O vacancy near the interface of the (001) face of monoclinic HfO$_2$ on amorphous SiO$_2$, 0.8 Å into the monoclinic HfO2 from interface 2; r²SCAN (remark: one site in one model; the same calculation in HSE06 missed its lab check); trap energy above the monoclinic HfO$_2$ valence band, 0/-1 transition 4.57 eV